rev-vdW-DF2 run on atomic Ru adsorbed on Ru(0001) precovered with 23.6 B per nm², 1.02 nm² cell (remark: the layer has a lower arrangement that the search missed; the search may have missed a lower arrangement of the layer) finished: minimum bond length from adsorbed-species ruthenium to surface boron = 2.12 Å, minimum Ru(ads)-Ru(surf) bond distance = 2.55 Å